Computed values

monoclinic In4Cu [C2/m, #12] by GGA-PBE => density of states within about 0.2 eV of the Fermi level 0.465 states/eV per atom
tetragonal HfTi2BaO6 [P4/mmm, #123] by optB88-vdW => density of states within about 0.2 eV of the Fermi level 0.463 states/eV per atom
hexagonal RuTiAs [P-62m, #189], P = 2 GPa by GGA-PBE => density of states within about 0.2 eV of the Fermi level 0.764 states/eV per atom
γ-CuTi [P4/nmm, #129] by SCAN => density of states within about 0.2 eV of the Fermi level 0.576 states/eV per atom, mean Fermi velocity 3.729 10⁵ m/s
CuPt-ordered Ga2SbAs by PBE+D3(BJ)+SOC => density of states within about 0.2 eV of the Fermi level 0.049 states/eV per atom
rhombohedral SiSn [R3m, #160] by GGA-PBEsol (remark: doubtful) => density of states within about 0.2 eV of the Fermi level 0.102 states/eV per atom
tetragonal IrFeReTi [P4mm, #99] by GGA-PBE (remark: doubtful) => density of states within about 0.2 eV of the Fermi level 0.643 states/eV per atom, mean Fermi velocity 3.088 10⁵ m/s, spin polarisation near the Fermi level -37.47 %, largest spin moment on one atom 1.910 μB
IrCuAl2 [P4/mmm], on the lattice of CoCuAl2 by GGA-PBEsol => density of states within about 0.2 eV of the Fermi level 0.235 states/eV per atom, mean Fermi velocity 7.779 10⁵ m/s